DFT results

| Formula | Space group | Method | Volume [Å³ per atom] |
|---|---|---|---|
| AlVSe2Te2 | Pm | PBE+D3(BJ) | 22.8 |
| Ti2ZrVO8 | #21 | PET-OMat-S (machine-learned potential) | 12.4 |
| MgZn2CdO4 | #6 | MACE-MPA-0 (machine-learned potential) | 14.1 |
| Cs2PbGeCl6 | Fm-3m | PBE | 33.7 |